HSE run on intermetallic LaAuZn2In(100) surface [I-4m2], film thickness 6.5 Å (remark: doubtful: it includes the strain energy of another functional's geometry) finished: surface energy γ = 1.0 J m⁻²
v2-sregTM run on RbO2F2(010) surface [C2/m], film thickness 6.6 Å finished: DOS near E_F (about ±0.2 eV) = 0.377 states/eV per atom